## clean Mo(110), surface Mo atom (bonded to 10 Mo, and to W and Cl of the adsorbate; level with the adsorbate-free surface's top heavy atom; one of 3 alike) beside the adsorbed product of the step WCl4* → WCl3* + Cl* (earlier: WCl5 dissociates at its bond to Cl), coverage 0.89 per nm²
r2SCAN ΔSCF on r2SCAN+rVV10 geometries results
remark: its lab check passed, but had no case like this; the product may have lower forms
Mo 3d5/2 BE (vs. E_F, one-point calibration to experiment): 227.65 eV
XPS chemical shift of Mo 3d5/2 from the substrate component: -0.25 eV
initial-state contribution to the substrate-referenced molybdenum 3d5/2 binding-energy shift: -0.19 eV
core-hole screening contribution to the Mo 3d5/2 BE shift relative to the substrate signal: -0.06 eV